Calculations on the W2N (fcc metal with ordered N in half of its octahedral holes)(001) / hcp Ru(0001) junction (listed from the bottom up, matched at 5:15 surface cells, strained by up to 1.8%, each crystal's close-packed rows turned from the last one's by 4°) with DFT (r2SCAN) (remark: an idealized interface) yield an interlayer spacing (between the lower W2N and the upper Ru) of 2.32 Å, a minimum N-Ru distance between the bottom W2N layer and the top Ru layer of 2.20 Å and a minimum W-Ru distance between the bottom W2N layer and the top Ru layer of 2.47 Å.
With DFT (r2SCAN), we obtain for the fcc Ir(111) / 7 atomic planes of N-terminated rock-salt TaN(111) / fcc Ir(111) junction (listed from the bottom up, matched at 4:3:4 surface cells, strained by up to 0.7%, each crystal's close-packed rows turned from the last one's by 30° then 30°, the two leads aligned) (remark: an idealized interface; a layer is distorted or partly rebuilt) an interface spacing between the bottom Ir and TaN of 2.78 Å, a shortest Ir-N contact at the bottom TaN-on-Ir interface of 3.22 Å and a shortest Ir-Ta contact at the bottom TaN-on-Ir interface of 2.70 Å.